Relaxed structures from a DFT study of O on As's site next to Si on Ga's site in GaAs (F-43m)

They can include metastable forms and reference structures, such as a clean host or a free molecule. Learned potentials proposed many of the starting structures, and made any amorphous part.

A periodic cell (As127Ga127OSi), relaxed in DD-r2SCAN (8.6% exact exchange):
256
Lattice="-11.3152 11.3152 11.3152 11.3152 -11.3152 11.3152 11.3152 11.3152 -11.3152" pbc="T T T"
Ga 11.323 8.505 -8.493
As 7.092 7.072 -7.073
As 12.73 7.09 -7.071
As 9.903 9.909 -7.071
As 7.073 12.73 -7.069
Ga 16.935 5.678 -5.653
Ga 11.328 5.678 -5.644
Ga 8.498 8.493 -5.648
Ga 5.666 11.311 -5.65
As 7.102 4.244 -4.242
As 12.735 4.275 -4.211
As 18.315 4.274 -4.212
As 9.917 7.091 -4.222
As 7.084 9.9 -4.226
Ga 11.328 2.842 -2.808
Ga 16.935 2.833 -2.809
Ga 8.503 5.665 -2.821
Ga 14.137 5.708 -2.778
Ga 5.655 8.472 -2.835
Ga 11.321 8.513 -2.794
Ga 8.498 11.32 -2.796
Ga 5.652 14.151 -2.829
As 7.092 1.414 -1.414
As 12.73 1.415 -1.396
As 18.369 1.417 -1.416
As 4.247 4.226 -1.438
As 9.917 4.264 -1.395
As 15.537 4.255 -1.39
As 7.079 7.073 -1.413
As 4.225 9.887 -1.438
As 9.931 9.925 -1.355
As 7.058 12.731 -1.405
As 4.23 15.581 -1.434
As 12.744 7.152 -1.334
Ga 11.323 -0.007 0.019
Ga 16.965 -0.003 0.005
Ga 2.829 2.814 -0.022
Ga 8.498 2.838 0.007
Ga 14.133 2.835 0.024
Ga 5.655 5.652 -0.014
Ga 11.321 5.692 0.027
Ga 2.821 8.441 -0.045
Ga 8.482 8.496 0.01
Ga 0.016 11.307 -0.015
Ga 5.62 11.312 -0.019
Ga 8.47 14.143 0.024
Ga 2.822 14.159 -0.016
Ga 5.644 16.978 -0.003
As 1.417 -1.399 1.4
As 12.732 -1.429 1.43
As 4.251 1.419 1.406
As 9.903 1.415 1.423
As 15.556 1.415 1.424
As 21.211 1.411 1.406
As 1.413 4.225 1.4
As 7.084 4.26 1.414
As 12.725 4.259 1.434
As 4.225 7.048 1.4
As -1.393 7.055 1.402
As 9.931 7.131 1.439
As 1.423 9.875 1.388
As 7.004 9.876 1.389
As -1.386 12.732 1.405
As 4.222 12.734 1.405
As 1.411 15.591 1.385
As 7.042 15.559 1.418
As -1.401 18.407 1.4
As 9.851 12.72 1.46
Ga 5.65 -2.824 2.826
Ga 2.831 0.009 2.822
Ga 8.482 -0.004 2.827
Ga 14.147 -0.007 2.838
Ga 19.797 -0.002 2.825
Ga -0.003 2.821 2.822
Ga 5.666 2.836 2.825
Ga 11.311 2.835 2.84
Ga 16.978 2.832 2.829
Ga 2.82 5.637 2.822
Ga -2.815 5.651 2.822
Ga 8.498 5.691 2.834
Ga 14.144 5.674 2.845
Ga 0.016 8.472 2.821
Ga 5.62 8.467 2.825
Ga -2.786 11.315 2.829
Ga 2.82 11.305 2.819
Ga 8.405 11.276 2.79
Ga 5.634 14.139 2.835
Ga 0.018 14.16 2.818
Ga -2.798 16.986 2.825
Ga 2.821 16.988 2.82
Ga 11.333 8.571 2.879
As 7.054 -4.245 4.246
As 4.241 -1.405 4.244
As 9.896 -1.424 4.24
As 15.566 -1.423 4.248
As 1.415 1.416 4.244
As 7.073 1.417 4.244
As 12.73 1.415 4.245
As -1.41 4.236 4.247
As 4.243 4.239 4.245
As 9.895 4.256 4.248
As 15.565 4.253 4.244
As -4.219 7.073 4.248
As 1.418 7.056 4.246
As 7.058 7.082 4.245
As 12.733 7.104 4.248
As -1.386 9.891 4.245
As 4.222 9.891 4.248
As 9.851 9.947 4.234
As -4.192 12.731 4.245
As 1.417 12.732 4.246
As 7.048 12.732 4.246
As -1.389 15.572 4.246
As 4.222 15.568 4.242
Ga 14.144 -2.851 5.643
Ga 2.818 -2.805 5.664
Ga 8.491 -2.849 5.655
Ga -0.005 0.011 5.664
Ga 5.662 0 5.661
Ga 11.312 -0.007 5.65
Ga -2.835 2.834 5.665
Ga 2.832 2.825 5.664
Ga 8.48 2.836 5.663
Ga 14.147 2.835 5.654
Ga 0.011 5.64 5.667
Ga 5.652 5.657 5.665
Ga 11.312 5.679 5.651
Ga -2.789 8.471 5.665
Ga 2.822 8.47 5.673
Ga 8.47 8.51 5.657
Ga -5.576 11.303 5.674
Ga 0.018 11.305 5.674
Ga 5.634 11.321 5.653
Ga -2.79 14.15 5.664
Ga 2.82 14.16 5.674
Ga 8.402 14.19 5.704
Ga -5.629 16.966 5.658
As 9.913 -4.276 7.058
As 15.562 -4.267 7.055
As 4.222 -4.219 7.084
As 1.409 -1.395 7.088
As 7.08 -1.421 7.072
As 12.728 -1.429 7.054
As -1.42 1.419 7.085
As 4.25 1.415 7.082
As 9.905 1.418 7.065
As 15.559 1.415 7.068
As 1.419 4.229 7.091
As 7.066 4.248 7.086
As -4.249 4.257 7.077
As 12.734 4.262 7.058
As -1.396 7.05 7.09
As 4.23 7.052 7.095
As 9.9 7.104 7.055
As -4.195 9.879 7.084
As 1.411 9.871 7.105
As 7.042 9.904 7.072
As -7.011 12.686 7.073
As -1.389 12.732 7.086
As 4.222 12.728 7.082
As 9.839 12.755 7.052
Ga 14.14 -5.766 8.378
Ga 11.328 8.622 8.354
Ga 8.481 -5.662 8.482
Ga 11.323 -2.856 8.465
Ga 5.661 -2.829 8.49
Ga 2.829 0.016 8.503
Ga 8.5 -0.007 8.48
Ga 14.135 -0.007 8.466
Ga -0.004 2.822 8.508
Ga 5.651 2.829 8.511
Ga 11.326 2.838 8.469
Ga -2.822 5.65 8.507
Ga 2.824 5.633 8.528
Ga 8.493 5.678 8.479
Ga 14.139 5.699 8.462
Ga 0.012 8.436 8.539
Ga -5.655 8.492 8.486
Ga 5.644 8.483 8.492
Ga -2.798 11.311 8.5
Ga 2.821 11.307 8.502
Ga 8.464 11.319 8.472
Ga -5.629 14.144 8.48
As 12.743 -4.314 9.831
As 12.714 7.156 9.821
As 9.913 -7.086 9.868
As 7.078 -4.241 9.903
As 4.254 -1.401 9.909
As 9.922 -1.427 9.884
As 1.418 1.419 9.933
As 7.096 1.419 9.902
As 12.733 1.417 9.885
As -1.416 4.226 9.933
As 9.919 4.261 9.879
As -4.246 7.072 9.903
As 7.07 7.074 9.901
As -7.088 9.918 9.866
As -1.401 9.886 9.921
As 4.231 9.888 9.916
As 9.899 9.921 9.873
As 4.227 4.213 9.96
As 1.399 6.992 9.985
Ga 8.491 -8.489 11.296
Ga 5.661 -5.654 11.315
Ga 11.323 -5.679 11.288
Ga 8.519 -2.843 11.302
Ga 5.711 -0.032 11.3
Ga 8.526 2.836 11.3
Ga 5.661 5.657 11.321
Ga 11.327 5.71 11.265
Ga -8.491 8.503 11.289
Ga -2.822 8.469 11.326
Ga 2.824 8.46 11.332
Ga 8.494 8.497 11.298
Ga -5.662 11.316 11.297
Ga 2.857 -2.724 11.42
Ga 0.018 0.05 11.4
Ga 2.777 2.829 11.408
Ga 0.013 5.525 11.451
As 7.08 -7.072 12.724
As 4.254 -4.235 12.743
As 7.124 -1.421 12.723
As 4.316 1.397 12.735
As 7.12 4.255 12.708
As -1.416 7.044 12.75
As 4.227 7.037 12.747
As -7.084 7.087 12.717
As -4.248 9.897 12.721
As 7.067 9.892 12.726
As 1.53 -1.202 12.942
As 1.312 4.014 12.971
Ga 5.711 -2.844 14.112
Ga 5.739 2.845 14.132
Ga -2.851 5.643 14.148
Ga 2.791 5.589 14.131
Ga 5.653 8.468 14.145
Ga 0 8.464 14.156
Si 3.058 0.201 14.345
Ga -0.121 2.4 14.605
O 2.532 1.279 15.423
As 4.316 -1.409 15.541
As 4.304 4.244 15.515
As -1.476 4.223 15.584
As 1.414 7.038 15.558
Ga -0.121 0.461 16.544
Ga 3.007 2.608 16.752
Ga 5.651 -5.634 16.974
Ga 2.777 -2.736 16.973
Ga 0 5.596 16.955
As 1.312 -1.173 18.158
As 1.462 4.063 18.207
As 4.227 -4.185 18.357
Ga 2.791 -0.013 19.733
Ga 0 2.811 19.74
As 1.414 1.414 21.182
Ga 0 0.012 22.609

A periodic cell (As127Ga127OSi, charge +2), relaxed in r2SCAN:
256
Lattice="-11.3358 11.3358 11.3358 11.3358 -11.3358 11.3358 11.3358 11.3358 -11.3358" pbc="T T T"
As 9.921 9.922 -7.094
Ga 8.486 8.487 -5.73
Ga 11.328 11.329 -5.657
Ga 14.155 8.501 -5.65
Ga 8.5 14.156 -5.65
As 9.935 7.108 -4.292
As 7.107 9.935 -4.292
As 12.713 9.904 -4.219
As 9.903 12.714 -4.219
Ga 8.758 5.399 -3.1
Ga 5.397 8.759 -3.1
Ga 5.662 2.844 -2.795
Ga 17.006 2.839 -2.829
Ga 2.842 5.663 -2.795
Ga 14.181 5.664 -2.839
Ga 11.308 8.479 -2.783
Ga 8.477 11.309 -2.783
Ga 5.663 14.181 -2.839
Ga 2.837 17.007 -2.829
As 12.756 1.411 -1.409
As 18.422 1.424 -1.414
As 1.475 1.476 -1.403
As 9.939 4.222 -1.384
As 15.587 4.257 -1.412
As 4.414 4.416 -1.38
As 12.763 7.082 -1.412
As 4.22 9.94 -1.384
As 1.41 12.757 -1.409
As 7.081 12.764 -1.412
As 4.255 15.588 -1.413
As 1.422 18.423 -1.414
As 9.729 9.731 -1.327
O 7.222 7.224 -0.608
Ga 0.035 0.036 0.001
Ga 5.665 -0.004 0.01
Ga 16.997 0.012 -0.006
Ga 8.484 2.807 0.017
Ga 2.923 2.924 0.003
Ga 14.159 2.851 -0.001
Ga -0.005 5.666 0.01
Ga 11.339 5.698 0
Ga 2.805 8.486 0.017
Ga 5.696 11.34 0
Ga 11.254 11.255 0.031
Ga 2.85 14.16 -0.001
Ga 0.011 16.998 -0.006
Ga 5.91 5.911 0.066
Si 8.272 8.274 0.067
As 1.426 -1.407 1.416
As 7.078 -1.418 1.426
As -1.408 1.427 1.416
As 4.261 1.434 1.418
As 9.918 1.415 1.426
As 15.577 1.43 1.412
As 1.433 4.262 1.418
As 7.123 4.276 1.427
As 12.732 4.266 1.424
As -1.419 7.079 1.427
As 4.275 7.124 1.427
As 9.868 7.104 1.419
As 1.413 9.92 1.426
As 7.103 9.869 1.419
As 12.748 9.911 1.423
As 4.265 12.733 1.424
As 9.91 12.749 1.423
As 1.428 15.578 1.412
Ga 5.659 -2.834 2.846
Ga 11.324 -2.828 2.827
Ga 2.834 0.01 2.838
Ga 8.491 0.001 2.841
Ga 14.155 0.013 2.818
Ga 19.84 0.004 2.821
Ga 0.009 2.835 2.838
Ga 11.327 2.838 2.842
Ga 16.994 2.846 2.827
Ga 5.663 2.852 2.834
Ga -2.835 5.66 2.846
Ga 2.851 5.665 2.834
Ga 14.163 5.678 2.837
Ga -0.001 8.493 2.841
Ga 11.326 8.532 2.847
Ga -2.829 11.325 2.828
Ga 2.837 11.329 2.842
Ga 8.531 11.327 2.847
Ga 0.012 14.156 2.818
Ga 5.677 14.164 2.837
Ga 2.845 16.996 2.827
Ga 0.003 19.841 2.82
Ga 8.508 5.654 2.888
Ga 5.652 8.509 2.888
As 15.579 -1.411 4.228
As 18.426 1.427 4.238
As 15.58 4.258 4.249
As 12.734 7.088 4.248
As 7.087 12.735 4.248
As -1.412 15.58 4.228
As 4.256 15.582 4.249
As 1.426 18.427 4.237
As 7.083 -4.25 4.255
As 4.238 -1.413 4.262
As 9.913 -1.416 4.252
As 1.412 1.413 4.262
As 7.08 1.43 4.25
As 12.748 1.421 4.25
As -1.414 4.239 4.263
As 9.931 4.25 4.281
As 4.252 4.253 4.262
As -4.252 7.084 4.255
As 1.429 7.082 4.25
As 7.082 7.084 4.278
As -1.417 9.914 4.252
As 4.248 9.933 4.281
As 9.92 9.921 4.28
As 1.42 12.749 4.25
Ga 14.136 -2.811 5.627
Ga 16.978 0.031 5.626
Ga -2.812 14.138 5.627
Ga 0.03 16.979 5.626
Ga 11.339 -5.668 5.68
Ga 8.497 -2.833 5.67
Ga 5.659 0.006 5.67
Ga 11.323 0.008 5.662
Ga 2.828 2.829 5.676
Ga 8.492 2.833 5.682
Ga 14.16 2.845 5.661
Ga 0.004 5.66 5.671
Ga 5.662 5.663 5.691
Ga 11.34 5.676 5.69
Ga -2.834 8.498 5.67
Ga 2.832 8.494 5.682
Ga 8.5 8.501 5.694
Ga -5.669 11.341 5.68
Ga 0.007 11.325 5.662
Ga 5.675 11.341 5.69
Ga 2.844 14.161 5.661
As 15.558 -4.285 7.043
As -4.286 15.559 7.043
As 12.769 -7.076 7.101
As 9.915 -4.252 7.085
As 4.251 -4.25 7.084
As 7.081 -1.414 7.083
As 12.742 -1.416 7.08
As 4.235 1.408 7.095
As 9.915 1.416 7.09
As 15.583 1.426 7.079
As 1.407 4.236 7.095
As 7.078 4.246 7.101
As -4.251 4.252 7.084
As 12.757 4.253 7.094
As -1.415 7.082 7.083
As 4.245 7.079 7.101
As 9.92 7.088 7.103
As 15.581 7.087 7.082
As -4.253 9.916 7.085
As 1.415 9.917 7.091
As 7.087 9.922 7.103
As -1.417 12.743 7.08
As -7.078 12.771 7.101
As 4.252 12.758 7.094
As 1.425 15.585 7.079
As 7.085 15.582 7.082
Ga 11.348 -8.494 8.515
Ga 8.501 -5.672 8.502
Ga 5.669 -2.833 8.502
Ga 11.325 -2.835 8.501
Ga 2.816 -0.011 8.513
Ga 8.497 -0.004 8.504
Ga 14.139 0.029 8.48
Ga -0.012 2.817 8.513
Ga 5.655 2.824 8.51
Ga 11.331 2.838 8.5
Ga -2.834 5.67 8.502
Ga 2.823 5.656 8.511
Ga 8.499 5.666 8.511
Ga -5.673 8.503 8.502
Ga -0.005 8.499 8.504
Ga 5.665 8.5 8.511
Ga 11.34 8.511 8.513
Ga -8.495 11.349 8.515
Ga -2.836 11.327 8.501
Ga 2.837 11.332 8.5
Ga 8.509 11.342 8.513
Ga 0.028 14.141 8.48
As 9.921 -7.082 9.923
As 7.084 -4.252 9.917
As 12.744 -4.251 9.921
As 4.248 -1.42 9.92
As 9.915 -1.422 9.921
As 1.351 1.352 9.933
As 7.08 1.41 9.92
As -1.421 4.249 9.92
As 4.224 4.225 9.926
As 9.919 4.249 9.923
As -4.253 7.086 9.917
As 1.409 7.081 9.92
As 7.082 7.083 9.925
As -7.083 9.922 9.922
As -1.423 9.916 9.921
As 4.248 9.92 9.923
As 9.94 9.942 9.928
As -4.252 12.746 9.921
Ga 8.502 -8.497 11.339
Ga 5.669 -5.662 11.34
Ga 2.843 -2.832 11.345
Ga 8.501 -2.842 11.34
Ga 5.667 -0.005 11.338
Ga 11.331 -0.008 11.335
Ga -2.833 2.844 11.345
Ga 2.795 2.796 11.338
Ga 8.502 2.825 11.329
Ga -5.663 5.67 11.339
Ga -0.007 5.668 11.338
Ga 5.655 5.656 11.328
Ga -8.498 8.504 11.338
Ga -2.843 8.502 11.34
Ga 2.824 8.503 11.329
Ga 8.51 8.511 11.328
Ga -0.009 11.333 11.335
As 9.918 1.411 12.749
As 7.08 4.243 12.741
As 4.241 7.081 12.741
As 9.928 7.086 12.74
As 1.41 9.919 12.749
As 7.085 9.929 12.74
As 7.085 -7.081 12.754
As 4.252 -4.248 12.761
As 7.083 -1.423 12.753
As 4.243 1.408 12.751
As 1.407 4.244 12.751
As -4.25 4.253 12.76
As -7.082 7.086 12.754
As -1.424 7.084 12.753
Ga 8.512 5.657 14.135
Ga 5.656 8.514 14.135
Ga 5.669 -2.831 14.179
Ga 2.832 0.005 14.179
Ga 0.004 2.833 14.179
Ga 5.664 2.831 14.158
Ga -2.832 5.67 14.179
Ga 2.83 5.665 14.158
As 7.083 7.084 15.536
As 4.248 -1.412 15.594
As 1.419 1.42 15.597
As 7.076 1.406 15.574
As -1.414 4.249 15.594
As 4.244 4.246 15.579
As 1.404 7.077 15.574
Ga 5.68 5.681 16.943
Ga 5.664 -5.664 17.004
Ga 2.825 -2.827 17.005
Ga 0.009 0.01 17.025
Ga -2.828 2.826 17.005
Ga 2.836 2.838 17.016
Ga -5.665 5.665 17.004
As 1.423 -1.408 18.434
As -1.409 1.425 18.434

A periodic cell (As127Ga127OSi), relaxed in r2SCAN:
256
Lattice="-11.3358 11.3358 11.3358 11.3358 -11.3358 11.3358 11.3358 11.3358 -11.3358" pbc="T T T"
Ga 11.343 8.52 -8.509
As 7.104 7.085 -7.086
As 12.754 7.103 -7.084
As 9.921 9.927 -7.084
As 7.086 12.753 -7.082
Ga 11.348 5.688 -5.654
Ga 16.966 5.688 -5.664
Ga 8.513 8.509 -5.659
Ga 5.676 11.332 -5.66
As 7.114 4.252 -4.25
As 12.759 4.283 -4.219
As 18.349 4.282 -4.22
As 9.935 7.104 -4.23
As 7.097 9.918 -4.234
Ga 11.348 2.848 -2.813
Ga 16.966 2.838 -2.814
Ga 8.518 5.676 -2.826
Ga 14.163 5.718 -2.784
Ga 5.666 8.488 -2.84
Ga 11.341 8.529 -2.799
Ga 8.513 11.34 -2.801
Ga 5.662 14.177 -2.834
As 7.104 1.416 -1.417
As 12.754 1.417 -1.399
As 18.403 1.419 -1.419
As 4.255 4.234 -1.44
As 9.935 4.272 -1.398
As 15.566 4.263 -1.393
As 7.092 7.086 -1.416
As 4.233 9.905 -1.441
As 9.949 9.943 -1.358
As 7.071 12.755 -1.407
As 4.238 15.61 -1.437
As 12.767 7.165 -1.337
Ga 11.343 -0.007 0.019
Ga 16.996 -0.003 0.005
Ga 2.834 2.819 -0.022
Ga 8.513 2.843 0.007
Ga 14.159 2.841 0.024
Ga 5.666 5.662 -0.014
Ga 11.341 5.703 0.027
Ga 2.826 8.457 -0.045
Ga 8.498 8.512 0.01
Ga 0.016 11.328 -0.014
Ga 5.631 11.332 -0.018
Ga 2.827 14.185 -0.016
Ga 8.486 14.169 0.024
Ga 5.655 17.009 -0.003
As 1.419 -1.401 1.403
As 12.755 -1.432 1.433
As 4.259 1.422 1.408
As 9.921 1.417 1.425
As 15.584 1.417 1.427
As 21.25 1.414 1.408
As 1.415 4.232 1.402
As 7.097 4.268 1.417
As 12.748 4.267 1.437
As -1.396 7.068 1.405
As 4.233 7.061 1.403
As 9.948 7.144 1.441
As 1.425 9.893 1.391
As 7.017 9.894 1.392
As -1.389 12.755 1.408
As 4.23 12.758 1.407
As 1.414 15.619 1.387
As 7.056 15.587 1.42
As -1.403 18.44 1.402
As 9.871 12.744 1.464
Ga 5.66 -2.829 2.831
Ga 2.836 0.009 2.828
Ga 8.497 -0.004 2.832
Ga 14.172 -0.007 2.843
Ga 19.833 -0.002 2.83
Ga -0.003 2.826 2.827
Ga 5.676 2.841 2.83
Ga 11.331 2.84 2.845
Ga 17.009 2.837 2.834
Ga 2.825 5.647 2.827
Ga -2.82 5.661 2.828
Ga 8.513 5.701 2.839
Ga 0.016 8.487 2.826
Ga 5.631 8.483 2.831
Ga -2.792 11.336 2.834
Ga 2.826 11.325 2.824
Ga 8.422 11.297 2.795
Ga 0.017 14.186 2.824
Ga 5.645 14.165 2.84
Ga -2.804 17.017 2.83
Ga 2.827 17.019 2.826
Ga 14.169 5.684 2.85
Ga 11.353 8.586 2.884
As 9.914 -1.426 4.248
As 9.871 9.965 4.243
As 4.23 15.596 4.249
As 7.067 -4.253 4.254
As 4.248 -1.408 4.252
As 15.595 -1.426 4.256
As 1.417 1.419 4.252
As 7.086 1.419 4.251
As 12.753 1.418 4.253
As -1.413 4.244 4.254
As 4.251 4.247 4.252
As 9.913 4.263 4.256
As 15.593 4.26 4.252
As -4.227 7.085 4.256
As 1.42 7.069 4.254
As 7.071 7.095 4.253
As 12.757 7.116 4.256
As -1.389 9.909 4.253
As 4.23 9.909 4.256
As -4.2 12.754 4.253
As 1.42 12.756 4.254
As 7.062 12.755 4.254
As -1.391 15.601 4.254
Ga 8.506 -2.854 5.666
Ga 14.17 -2.856 5.653
Ga 2.823 -2.81 5.675
Ga -0.005 0.011 5.674
Ga 5.673 0 5.671
Ga 11.333 -0.007 5.661
Ga -2.84 2.839 5.675
Ga 2.837 2.83 5.674
Ga 8.496 2.84 5.673
Ga 14.173 2.84 5.664
Ga 0.011 5.65 5.677
Ga 5.662 5.667 5.675
Ga 11.332 5.689 5.662
Ga -2.795 8.487 5.675
Ga 2.827 8.485 5.683
Ga 8.486 8.526 5.668
Ga -5.587 11.324 5.684
Ga 0.017 11.325 5.685
Ga 5.645 11.342 5.663
Ga -2.796 14.176 5.674
Ga 2.825 14.186 5.684
Ga 8.419 14.216 5.714
Ga -5.64 16.998 5.669
As 9.93 -4.283 7.071
As 15.591 -4.274 7.068
As 4.23 -4.227 7.097
As 1.412 -1.397 7.101
As 7.093 -1.423 7.085
As 12.751 -1.432 7.067
As -1.423 1.422 7.098
As 4.257 1.418 7.095
As 9.923 1.42 7.078
As 15.587 1.418 7.081
As 1.422 4.236 7.103
As -4.257 4.265 7.09
As 7.079 4.256 7.099
As 12.758 4.269 7.071
As -1.399 7.063 7.103
As 4.238 7.065 7.108
As 9.918 7.116 7.069
As -4.203 9.897 7.097
As 1.414 9.889 7.118
As 7.056 9.922 7.085
As -7.025 12.708 7.086
As -1.391 12.756 7.099
As 4.23 12.751 7.095
As 9.859 12.778 7.065
Ga 14.166 -5.776 8.394
Ga 11.349 8.637 8.37
Ga 8.496 -5.673 8.497
Ga 11.343 -2.861 8.481
Ga 5.672 -2.834 8.506
Ga 2.834 0.016 8.518
Ga 8.516 -0.007 8.495
Ga 14.161 -0.007 8.481
Ga -0.003 2.827 8.524
Ga 5.661 2.834 8.526
Ga 11.347 2.843 8.485
Ga 2.829 5.644 8.543
Ga -2.827 5.66 8.522
Ga 8.508 5.688 8.494
Ga 14.165 5.709 8.478
Ga -5.665 8.508 8.501
Ga 5.654 8.499 8.507
Ga -2.804 11.332 8.515
Ga 2.827 11.327 8.518
Ga 8.48 11.34 8.487
Ga -5.64 14.17 8.496
Ga 0.012 8.452 8.554
As 12.766 -4.321 9.849
As 12.738 7.168 9.84
As 9.93 -7.099 9.887
As 7.091 -4.249 9.921
As 4.261 -1.404 9.927
As 9.94 -1.429 9.902
As 7.109 1.421 9.92
As 12.756 1.419 9.903
As 9.937 4.268 9.897
As -4.253 7.084 9.921
As 7.083 7.087 9.918
As -7.101 9.936 9.884
As -1.403 9.904 9.939
As 4.239 9.906 9.934
As 9.917 9.939 9.891
As 1.421 1.422 9.951
As -1.418 4.234 9.95
As 4.234 4.22 9.977
As 1.402 7.006 10.002
Ga 8.506 -8.504 11.316
Ga 5.672 -5.664 11.336
Ga 11.343 -5.689 11.309
Ga 8.534 -2.848 11.322
Ga 5.721 -0.032 11.32
Ga 8.541 2.841 11.321
Ga 5.671 5.667 11.342
Ga 11.347 5.72 11.286
Ga -8.506 8.519 11.31
Ga -2.827 8.485 11.346
Ga 8.509 8.512 11.319
Ga -5.672 11.337 11.317
Ga 2.861 -2.729 11.441
Ga 0.018 0.049 11.421
Ga 2.782 2.834 11.428
Ga 2.83 8.476 11.353
Ga 0.013 5.536 11.471
As 7.093 -7.085 12.747
As 7.137 -1.424 12.746
As 7.133 4.263 12.731
As -7.097 7.1 12.74
As -4.256 9.915 12.744
As 7.08 9.91 12.75
As 4.261 -4.243 12.766
As 4.324 1.399 12.758
As 4.235 7.05 12.77
As -1.418 7.057 12.773
As 1.532 -1.205 12.965
As 1.314 4.022 12.994
Ga 5.721 -2.85 14.138
Ga 5.749 2.85 14.158
Ga 2.795 5.6 14.156
Ga -2.856 5.653 14.174
Ga 0 8.48 14.182
Ga 5.664 8.483 14.171
Si 3.063 0.202 14.372
Ga -0.115 2.406 14.632
O 2.531 1.281 15.451
As 4.311 4.252 15.543
As 4.324 -1.413 15.57
As -1.477 4.231 15.612
As 1.416 7.051 15.587
Ga -0.116 0.461 16.575
Ga 3.012 2.615 16.785
Ga 5.661 -5.644 17.004
Ga 2.782 -2.742 17.004
Ga -0.001 5.607 16.987
As 1.314 -1.176 18.192
As 1.464 4.072 18.242
As 4.234 -4.193 18.39
Ga 2.795 -0.014 19.769
Ga -0.001 2.817 19.777
As 1.416 1.417 21.221
Ga 0 0.012 22.65
